Computed values

crystal, space group, system, functional, remark, result, experiment
TaIrGe, "P-62m, hexagonal", -, GGA-PBEsol, without LO-TO splitting, top optical phonon 282 cm-1, -
P2Se3, P-3m1, -, optB88-vdW, -, energy of formation 0.0 eV/atom, -
brookite TiO₂, -, -, HSE, -, theoretical band gap 3.9 eV, band gap 3.1 eV (brookite)
KSbO₂, "C2/c, monoclinic", -, GGA-PBEsol, -, volume 18 Å³/atom, -
orthorhombic perovskite BaTiO₃, -, +3% shear strain between [010] and [001], MACE-MPA-0 (machine-learned potential), -, energy relative to the unstrained cell 0.640 meV/atom; shear stress 0.509 GPa, -
YCu2Si2, I4/mmm, -, r²SCAN, without LO-TO splitting, top optical phonon 450 cm-1, -
K₂CaH₃F, "Immm, orthorhombic", -1% biaxial strain in the (001) plane, HSE, -, longest distance from H to its first shell of neighbours 2.303 Å; strain normal to the (001) plane 0.555 %, -
Ti₂Zr₃WC₃, "P3m1, trigonal", -, PET-OMAD-S (machine-learned potential), -, volume 15 Å³/atom, -